DFT results

Task: estimate the BEEF-vdW result for Sc2PbGe (Pm).
Answer: atomic volume 22.8 Å3/atom